Calculated properties

Calculations on an N atom (in C12H31MoN4; bonded to C and Mo; accepting an H bond from O; one of 2 alike) of reacted Mo(NtBu)2(NMe2)2 (turned into C12H31MoN4 (with H from the slab, on O)) on amorphous SiO<sub>2</sub> bearing 4.1 OH groups per square nanometer (adsorbate coverage of 0.34 per nm²) with r2SCAN ΔSCF on r2SCAN+rVV10 geometries (remark: not checked against measurements; one small patch, and a learned potential made the glass; the surface is metastable, as it has a lower form; other products may be lower) yield a core-level N 1s binding-energy shift (relative to N bonded to C and Mo in gaseous Mo(NtBu)2(NMe2)2) of 0.20 eV, an initial-state part of the N 1s shift (relative to N bonded to C and Mo in gaseous Mo(NtBu)2(NMe2)2) of 0.77 eV and a final-state (screening) part of the N 1s shift (relative to N bonded to C and Mo in gaseous Mo(NtBu)2(NMe2)2) of -0.57 eV.

With r2SCAN ΔSCF, we obtain for Y incorporated on the Si sublattice (Y<sub>Si</sub>) in β-trisilicon tetranitride (charge -1, atom: N with 2 Si at 1.65 Å and 1 Y at 2.10 Å, 2.1 Å from the defect) (remark: such values missed their lab check) a N 1s binding energy shift with respect to the corresponding site in the pristine bulk of -2.10 eV, a ΔE<sub>B</sub>(N 1s) relative to the perfect-crystal N site average of -2.00 eV, an initial-state N 1s binding-energy shift with respect to the corresponding site in the pristine crystal of -2.00 eV and a core-hole screening component of the nitrogen 1s XPS chemical shift vs. the same crystallographic site in the defect-free crystal of -0.10 eV.